| Crystal | System | Functional | Nearest Ru neighbor distance of the O solute [Å] | net Bader charge of the O solute [e] | Voronoi cell volume of the O solute [Å^3] |
|---|---|---|---|---|---|
| hcp-Ru STGB (10-12)[1-210] with O solute | most stable site, one solute atom per 0.69 nm² | r²SCAN | 1.94 | -0.98 | 10.5 |